{"formula": "hydroxylated monoclinic HfO2(-111) surface (2.3 terminal OH/nm², 2.3 bridging OH/nm²)", "case": "Cl atom (in Cl5W; bonded to W; Cl-W 2.28 Å; one of 2 alike) of reacted WCl6 (split into Cl5W (on Hf and O) and Cl (on Hf)), coverage 0.76 per nm²", "xc": "r2SCAN ΔSCF on r2SCAN+rVV10 geometries", "remark": "its lab check passed, but had no case like this; other products may be lower; less sure, as electrons probably drifted into a level that the hole pulls down", "BE(Cl 2p3/2) relative to E_vac of the surface prior to adsorption (single-line experimental calibration) [eV]": 204.38}